{"compound": "4H-SiC", "system": "substitutional Zn on the C site, 4H polytype, hexagonal (h) C site, charge -1, 1 unpaired electron, no free-carrier scattering, 1e20 defects/cm³", "method": "HSE06 (partly with r2SCAN force constants) + T-matrix and Boltzmann transport", "remark": "the same calculation in r2SCAN missed its lab check on dopants that give free carriers; leaves out scattering by the defect's spin or reorientation; rough, as its electronic state depends on the k-points", "average inverse relaxation time for phonon-defect scattering at 2 THz (mass term only) [ns⁻¹]": 0.29, "average inverse relaxation time for phonon-defect scattering at 3 THz (mass term only) [ns⁻¹]": 1.8, "average inverse relaxation time for phonon-defect scattering at 4 THz (mass term only) [ns⁻¹]": 7.8, "average inverse relaxation time for phonon-defect scattering at 6 THz (mass term only) [ns⁻¹]": 120, "average inverse relaxation time for phonon-defect scattering at 8 THz (mass term only) [ns⁻¹]": 120, "average inverse relaxation time for phonon-defect scattering at 12 THz (mass term only) [ns⁻¹]": 56}
{"compound": "clean (110) surface of tantalum", "system": "reaction HfCl4 → HfCl2* + Cl* + Cl* (in which further bonds part too), 1.23 nm² cell, gas at 10 Pa", "method": "transition-state theory on optB88-vdW//r2SCAN+rVV10", "remark": "r2SCAN+rVV10 missed its lab check on sticking probabilities; a higher saddle may lie on the way; other bonds change too", "log10 of the site-normalized net reaction rate in s⁻¹ at 150 °C, with competing channels neglected": 2.5, "log10 of the site-normalized net reaction rate in s⁻¹ at 250 °C, with competing channels neglected": 2.1, "log10 of the site-normalized net reaction rate in s⁻¹ at 350 °C, with competing channels neglected": 1.9, "log10 of the site-normalized net reaction rate in s⁻¹ at 450 °C, with competing channels neglected": 1.7}
{"compound": "Ru", "space_group": "P6_3/mmc", "system": "[1-210] step (for a miscut toward (10-10)) on the (10-11) surface, unreconstructed, terrace ending in a close pair of planes, one layer high, from the vicinal (40-43) surface with terraces 18.2 Å wide, lowest-energy edge termination in PBEsol, whose least coordinated atom is Ru with 8 neighbours", "method": "RPBE on rescaled PBEsol geometries", "remark": "such dipoles came out smaller than the few measured ones", "electric dipole moment of one repeat length of step (positive for work function change ΔΦ < 0) [D]": 0.053}
{"compound": "Cu cluster of 3 atoms on β-Si3N4(10-10) carrying 4.5 NH2/nm² and 4.5 NH/nm²", "system": "lowest form found, unreacted with the surface", "method": "GGA-PBEsol", "remark": "the same calculation in r2SCAN+rVV10 missed its lab check", "ΔE per atom relative to bulk metal [eV]": 1.79, "average binding energy per atom of the supported cluster, free-atom reference (positive = bound) [eV]": 2.29}